Simulation summary

Formula  System  Functional  Remark  Result
clean Mo(110) surface  reaction SiMe2(NMe2)2 → SiMe2(NMe2)* + NMe2* (SiMe2(NMe2)2 = bis(dimethylamino)dimethylsilane), cell footprint 1.12 nm², gas pressure set to 10 Pa  transition-state theory on rev-vdW-DF2//r²SCAN+rVV10  this method missed its lab check on sticking probabilities; crowded by its periodic images  log10 k_fwd (k_fwd in s⁻¹, adsorbed reactant) at 250 °C 12.7
a-SiO2 with an OH site density of 4.1 sites/nm²  reaction [C2H3O2]* + Ru(EtCp)(NC4H4) → EtCp* + [C2H3O2]Ru(NC4H4) (Ru(EtCp)(NC4H4) = (ethylcyclopentadienyl)(pyrrolyl)ruthenium) at a full inhibitor layer of acetic acid (bound by AcOH + OH* → C2H3O2* + H2O; 3.4 per nm²), less one molecule per cell,, cell footprint 1.45 nm², gas pressure set to 10 Pa  transition-state theory on ωB97M-V//r²SCAN+rVV10  not checked against measurements; from a constrained structure, not a true saddle; one patch of a glass that a learned potential made; the slab has a lower form; with estimated vibrations  log10 k_fwd (k_fwd in s⁻¹, adsorbed reactant) at 250 °C -23.2
clean Ru(0001) surface  reaction Hf(NMe2)4 → Hf(NMe2)3* + NMe2* (Hf(NMe2)4 = tetrakis(dimethylamido)hafnium) at a full inhibitor layer of butanoic acid (bound by nPrCOOH → C4H7O2* + ½ H2; 6.3 per nm²), cell footprint 1.57 nm², gas pressure set to 10 Pa  transition-state theory on rev-vdW-DF2//r²SCAN+rVV10  not checked against measurements; a structure isn't fully relaxed; a surface atom is drawn up, over an unknown barrier; from a constrained structure, not a true saddle; the inhibitors move aside, over an unknown barrier; with estimated vibrations  log10 k_fwd (k_fwd in s⁻¹, adsorbed reactant) at 250 °C -60.3
clean Cu(111) surface  reaction [I]* + Hf(NMe2)4 → NMe2* + [I]Hf(NMe2)3 (Hf(NMe2)4 = tetrakis(dimethylamido)hafnium) at a full inhibitor layer of iodoethane (bound by EtI → C2H5* + I*; 2.7 per nm²), cell footprint 1.48 nm², gas pressure set to 10 Pa  transition-state theory on optB88-vdW//r²SCAN+rVV10  not checked against measurements; from a constrained structure, not a true saddle; with estimated vibrations  log10 k_fwd (k_fwd in s⁻¹, adsorbed reactant) at 250 °C -4.7
clean W(110) surface  reaction MoF6 → MoF6* (between the inhibitors) at a full inhibitor layer of acetylacetone (enol) (bound by Hacac → C5H7O2* + ½ H2; 2.7 per nm²), cell footprint 1.48 nm², gas pressure set to 10 Pa  transition-state theory on rev-vdW-DF2//r²SCAN+rVV10  not checked against measurements; each molecule is taken to wait as the bound ion; from a constrained structure, not a true saddle; the adsorbed precursor is ionized, so this holds only at about one per cell; the inhibitors move aside, over an unknown barrier; the top may be a constrained point on the way into the layer; with estimated vibrations  log10 k_fwd (k_fwd in s⁻¹, adsorbed reactant) at 400 °C 5.3
H/Si0.5Ge0.5(100)-(2×1) (two H per dimer, one on each atom)  reaction Si-H* + SiH3Me → Si-SiH2Me* + H2 (SiH3Me = methylsilane), cell footprint 1.22 nm², gas pressure set to 10 Pa  transition-state theory on ωB97M-V//r²SCAN+rVV10  r2SCAN+rVV10 missed its lab check on sticking probabilities; one random arrangement of the alloy; other bonds change too; with estimated vibrations  log10 k_fwd (k_fwd in s⁻¹, adsorbed reactant) at 250 °C -12.5
clean Pt(111) surface  reaction [C5H14NSi]* + MoO2Cl2 → Cl* + [C5H14NSi]MoO2Cl* at a full inhibitor layer of (dimethylamino)trimethylsilane (bound by SiMe3(NMe2) → SiC5H14N* + ½ H2; 1.8 per nm²), cell footprint 1.67 nm², gas pressure set to 10 Pa  transition-state theory on optB88-vdW//r²SCAN+rVV10  not checked against measurements; from a constrained structure, not a true saddle; the top may be a constrained point on the way into the layer; with estimated vibrations  log10 k_fwd (k_fwd in s⁻¹, adsorbed reactant) at 400 °C 9.3
H-terminated Si(100)-(2×1), one H per surface dimer atom  reaction Si-H* + HfCl4 → Si-Cl* + HfHCl3 at a full inhibitor layer of butylphosphonic acid (bound by BuPO3H2 + H* → PC4H10O3* + H2; 5.1 per nm²), less one molecule per cell,, cell footprint 1.18 nm², gas pressure set to 10 Pa  transition-state theory on ωB97M-V//r²SCAN+rVV10  not checked against measurements; with estimated vibrations  log10 k_fwd (k_fwd in s⁻¹, adsorbed reactant) at 250 °C -4.1